Simulation summary

ωB97M-V//ωB97X-D3(BJ) gives the gas-phase electron-impact dissociative ionization TaF(OH) + e⁻ → F⁺ + Ta(OH) + 2e⁻ (remark: not checked against measurements; a ground state's spin is unsure) a thermochemical threshold at 0 K of 23.96 eV. ωB97M-V//ωB97X-D3(BJ) gives the gas-phase dissociative ionization e⁻ + V(NEtMe) → V⁺ + NEtMe + 2 e⁻ (remark: not checked against measurements; unsure, as CCSD(T) disagrees) a thermochemical threshold at 0 K of 9.37 eV. PBE0-D3(BJ)//ωB97X-D3(BJ) predicts that the gas-phase ion-pair formation e⁻ + (SiMe2OMe)2O → (CH3)2SiOSi(CH3)2OCH3⁺ (rearranged) + OCH3⁻ + e⁻ (parent molecule: 1,3-dimethoxytetramethyldisiloxane) (remark: not checked against measurements) has a thermochemical threshold at 0 K of 8.35 eV. B2GP-PLYP-D3(BJ)//ωB97X-D3(BJ) predicts that the dissociative attachment of a free electron to MoHF (gas phase, products MoF⁻ and H) (remark: not checked against measurements; a ground state's spin is unsure) has a thermochemical threshold at 0 K of 1.73 eV. B2GP-PLYP-D3(BJ)//ωB97X-D3(BJ) gives the gas-phase dissociative ionization e⁻ + SiMe(NMe2)3 → Si(NMe2)3⁺ + CH3 + 2 e⁻ (remark: not checked against measurements) a thermochemical threshold at 0 K of 8.66 eV. B2GP-PLYP-D3(BJ)//ωB97X-D3(BJ) predicts that the gas-phase dissociative ionization e⁻ + GeMe2(NH2) → GeMe(NH2)⁺ + CH3 + 2 e⁻ (remark: not checked against measurements) has a thermochemical threshold at 0 K of 9.57 eV. B2GP-PLYP-D3(BJ)//ωB97X-D3(BJ) predicts that the gas-phase ion-pair formation e⁻ + CuCl(NCMe) → CuCl⁻ + MeCN⁺ + e⁻ (NCMe: acetonitrile) (remark: not checked against measurements) has a thermochemical threshold at 0 K of 12.63 eV. r²SCAN-D4//ωB97X-D3(BJ) predicts that the gas-phase dissociative electron attachment e⁻ + SiCl3(OCH2CF3) → SiCl2(OCH2CF3)⁻ + Cl (remark: not checked against measurements) has a thermochemical threshold at 0 K of 1.92 eV. ωB97M-V//ωB97X-D3(BJ) gives ion-pair production in the gas phase (e + Hf(O)H → HfO⁺ + H⁻ + e) (remark: not checked against measurements) a thermochemical threshold at 0 K of 9.38 eV. B2GP-PLYP-D3(BJ)//ωB97X-D3(BJ) gives the gas-phase dissociative electron attachment e⁻ + APTES → CH3CH2OSi(OCH2CH3)CH2CH2CH2NH2⁻ + OEt (parent molecule: (3-aminopropyl)triethoxysilane) (remark: not checked against measurements; a structure keeps a stray imaginary mode) a thermochemical threshold at 0 K of 3.98 eV. r²SCAN-D4//ωB97X-D3(BJ) gives the gas-phase dissociative ionization e⁻ + ZnCl(OH) → ZnCl⁺ + OH + 2 e⁻ (remark: not checked against measurements) a thermochemical threshold at 0 K of 13.15 eV. r²SCAN-D4//ωB97X-D3(BJ) gives the gas-phase dissociative electron attachment e⁻ + GaMe2(hfac) → GaMe(hfac)⁻ + CH3 (hfac: hexafluoroacetylacetonato) (remark: not checked against measurements; a ground state's spin is unsure) a thermochemical threshold at 0 K of 1.00 eV. CCSD(T)//ωB97X-D3(BJ) gives the gas-phase electron-impact dissociative ionization ReO<sub>2</sub> + e⁻ → O⁺ + ReO + 2e⁻ (remark: not checked against measurements; a ground state's spin is unsure; lacks the spin-orbit correction) a thermochemical threshold at 0 K of 20.31 eV. PBE0-D3(BJ)//ωB97X-D3(BJ) gives the gas-phase dissociative electron attachment e⁻ + InMe(SH) → In(SH)⁻ + CH3 (remark: not checked against measurements) a thermochemical threshold at 0 K of 0.34 eV. r²SCAN-D4//ωB97X-D3(BJ) gives the gas-phase dissociative electron attachment e⁻ + Cu(OH)(Me-amd) → Cu(Me-amd)⁻ (rearranged) + OH (Me-amd: N,N'-dimethylacetamidinato) (remark: not checked against measurements; the double hybrid and the other functionals disagree) a thermochemical threshold at 0 K of 2.47 eV. PBE0-D3(BJ)//ωB97X-D3(BJ) predicts that the gas-phase ion-pair formation e⁻ + GeMe3I → GeMe3⁺ + I⁻ + e⁻ (remark: not checked against measurements) has a thermochemical threshold at 0 K of 6.50 eV. PBE0-D3(BJ)//ωB97X-D3(BJ) predicts that the gas-phase dissociative ionization e⁻ + Ru(acac)3 → Ru(acac)2⁺ + acac + 2 e⁻ (acac: acetylacetonato) (remark: not checked against measurements; an electronic state is unsure) has a thermochemical threshold at 0 K of 9.39 eV. PBE0-D3(BJ)//ωB97X-D3(BJ) predicts that the gas-phase dissociative electron attachment e⁻ + SiMe(NEt2) → SiMe⁻ + NEt2 (remark: not checked against measurements) has a thermochemical threshold at 0 K of 2.92 eV. ωB97M-V//ωB97X-D3(BJ) gives the dissociative attachment of a free electron to SnF<sub>3</sub>(OH) (gas phase, products SnF<sub>2</sub>(OH)⁻ and F) (remark: not checked against measurements) a thermochemical threshold at 0 K of 0.85 eV. B2GP-PLYP-D3(BJ)//ωB97X-D3(BJ) gives the gas-phase dissociative electron attachment e⁻ + i-C3F7CN → CF3CF(CF2)CN + F⁻ (parent molecule: heptafluoroisobutyronitrile) (remark: not checked against measurements) a thermochemical threshold at 0 K of 1.82 eV. ωB97M-V//ωB97X-D3(BJ) predicts that the gas-phase dissociative ionization e⁻ + tmeda → (CH3)2NCHCH2N(CH3)2⁺ + H + 2 e⁻ (parent molecule: tetramethylethylenediamine) has a thermochemical threshold at 0 K of 8.88 eV. ωB97M-V//ωB97X-D3(BJ) predicts that the gas-phase dissociative ionization e⁻ + SiF3(NH3) → SiF2(NH3) + F⁺ + 2 e⁻ (remark: not checked against measurements) has a thermochemical threshold at 0 K of 21.54 eV. r²SCAN-D4//ωB97X-D3(BJ) predicts that the gas-phase dissociative ionization e⁻ + nPrNH2 → C2H5 + CH2NH2⁺ + 2 e⁻ (parent molecule: propylamine) has a thermochemical threshold at 0 K of 9.49 eV. PBE0-D3(BJ)//ωB97X-D3(BJ) gives the gas-phase dissociative ionization e⁻ + Si(nPr)Cl3 → Si(nPr)Cl2⁺ + Cl + 2 e⁻ (remark: not checked against measurements) a thermochemical threshold at 0 K of 11.73 eV. r²SCAN-D4//ωB97X-D3(BJ) gives ion-pair production in the gas phase (e + CoBr<sub>2</sub> → CoBr⁺ + Br⁻ + e) (remark: not checked against measurements; an electronic state is unsure) a thermochemical threshold at 0 K of 8.90 eV. B2GP-PLYP-D3(BJ)//ωB97X-D3(BJ) gives the gas-phase dissociative electron attachment e⁻ + CH2FI → CHFI⁻ + H (remark: not checked against measurements) a thermochemical threshold at 0 K of 2.65 eV. B2GP-PLYP-D3(BJ)//ωB97X-D3(BJ) gives Cl⁻ production by DEA to gas-phase AsClBr with AsBr as the neutral fragment (remark: not checked against measurements) a thermochemical threshold at 0 K of -0.43 eV. PBE0-D3(BJ)//ωB97X-D3(BJ) predicts that the gas-phase electron-impact dissociative ionization HfF<sub>2</sub>(NH<sub>2</sub>) + e⁻ → F⁺ + HfF(NH<sub>2</sub>) + 2e⁻ (remark: not checked against measurements; the spin-orbit correction may lower a closed shell slightly too much) has a thermochemical threshold at 0 K of 24.21 eV. B2GP-PLYP-D3(BJ)//ωB97X-D3(BJ) predicts that the gas-phase dissociative ionization e⁻ + SiH2MeCl → SiH2Me⁺ + Cl + 2 e⁻ (remark: not checked against measurements) has a thermochemical threshold at 0 K of 12.02 eV. CCSD(T)//ωB97X-D3(BJ) predicts that Br⁻ production by DEA to gas-phase SbBr<sub>3</sub> with SbBr<sub>2</sub> as the neutral fragment (remark: not checked against measurements) has a thermochemical threshold at 0 K of -0.55 eV. PBE0-D3(BJ)//ωB97X-D3(BJ) predicts that the gas-phase dissociative ionization e⁻ + AsMe2(NCO) → AsMe(NCO) + CH3⁺ + 2 e⁻ (remark: not checked against measurements) has a thermochemical threshold at 0 K of 12.64 eV. r²SCAN-D4//ωB97X-D3(BJ) predicts that the gas-phase dissociative electron attachment e⁻ + FeCpH(CO) → FeCp(CO) + H⁻ (remark: not checked against measurements) has a thermochemical threshold at 0 K of 1.71 eV.